Calculated properties

Formula  Space group  Case  Functional  Remark  Result
heavily doped InGaZnO4 (R3m) in which 1.4×10²¹ tantalum atoms per cm³ replace 11.1% of the gallium atoms  -  crystal with Ga and Zn in separate layers, periodic array of neutral dopants, at the undoped r2SCAN lattice, site symmetry m, no spin-orbit coupling  TASK on r²SCAN geometries  the same calculation in HSE06 missed its lab check; another form is close in energy, and other methods may prefer it  optical band gap widening of the undoped host with the same number of electrons in the rigid-band model 1.798 eV; electron optical mass (pristine host, rigid-band model, same carrier concentration) 0.639 m_e; unscreened intraband plasma energy ħω_p of the dopant-free host with the Fermi level rigidly shifted to the same electron density 2.43 eV
W  Im-3m, no. 229  ordered alloy with Ge substituting for 1 of 16 W atoms, neutral W15Ge cell of symmetry Pm-3m, in tension along [100], other stresses relaxed  r²SCAN  -  deformation energy ΔE at 15% strain in tension 251.9 meV per atom; deformation energy ΔE at 16.2% strain in tension 280.1 meV per atom; deformation energy ΔE at 17.5% strain in tension 307.3 meV per atom
clean Ti(0001)  -  ordered monolayer of the phosphonic acid C18H39O3P (R-PO(OH)2 → RPO3H* + ½ H2, R = octadecyl), 3.37 molecules per nm², 1 per cell  BEEF-vdW on rev-vdW-DF2 geometries  this kind of calculation missed its lab check; r2SCAN+rVV10's magnetism here may be an artefact; such changes were mostly too negative; a packing with broken molecules is lower, so the layer may not last; without spin, though the layer may be magnetic  change in work function after coating (Δφ) -1.82 eV
otherwise clean AlSb(110) surface  -  reaction PH3(g) + CH3* → PH2* + CH4(g) (exchange with a surface group; the molecule's H atom bonds to the surface group's C atom, and the rest of the molecule stays on the surface) at a surface Al atom, a neighbouring Sb bears H, 1.61 nm² cell  transition-state theory on rev-vdW-DF2//r²SCAN+rVV10  not checked against measurements; the barrier may be largely the molecule's release from another site  lg(r/s⁻¹) per free surface site, gas → TS, 1 Torr, 400 °C -0.8; lg(r/s⁻¹) per free surface site, gas → TS, 1 Torr, 550 °C -0.3; lg(r/s⁻¹) per free surface site, gas → TS, 1 Torr, 700 °C 0.1; base-10 logarithm of the rate constant (s⁻¹) at 400 °C, with the adsorbed state as the initial state 3.1; base-10 logarithm of the rate constant (s⁻¹) at 550 °C, with the adsorbed state as the initial state 4.7; base-10 logarithm of the rate constant (s⁻¹) at 700 °C, with the adsorbed state as the initial state 5.8